Task: estimate the r²SCAN result for TiW2O6 [P42/mnm].
Answer: atomic volume 11 Å³/atom

Q: What does r²SCAN give for EuRe2Os2B4 [P-4]?
A: The atomic volume is 13 Å³/atom.

Task: estimate the r²SCAN result for AuAlS2 [R-3m].
Answer: theoretical density 6.17 g/cm3, energy relative to the most stable decomposition products -38 meV atom⁻¹ and cohesive energy of the solid 4.09 eV/atom

Q: What does GGA-PBE give for CoAl(BO3)2 [R-3]?
A: The total magnetic moment per atom is 0.0 μB/atom.

Task: estimate the r²SCAN result for Nb2FeC [P63/mmc].
Answer: total magnetic moment per atom 0.5 μB/atom

Q: What does r²SCAN+U give for Rb2NaCrCl6 [Fm-3m]?
A: The total magnetic moment per atom is 0.0 μB/atom.

Task: estimate the GGA-PBE result for SmFe2SiC [Cmcm] (remark: 4f moments left out).
Answer: highest magnetic moment on any atom 0.69 Bohr magnetons, μ0M 0.00 T, magnitude of the spin polarisation P at the Fermi energy 0.0 % and magnetic energy difference ΔE = E_other − EFM (lowest-energy other order) -6 meV per magnetic atom

Q: What does r²SCAN give for LuMgCd [P63/mmc]?
A: The atomic volume is 24 Å³/atom.

Task: estimate the r²SCAN+rVV10 result for Rb2(OH)2·H2O [Pm].
Answer: calculated energy band gap 3.7 eV

Q: What does HSE give for CsAlF4 [P4/mmm]?
A: The calculated energy band gap is 9.5 eV.

Task: estimate the r²SCAN+rVV10 result for Hf2Br6Cl [C2].
Answer: ΔEf -1.6 eV/atom

Q: What does r²SCAN give for Hf4Os2Ir5Si6 [I4/mmm]?
A: The total magnetic moment per atom is 0.0 μB/atom.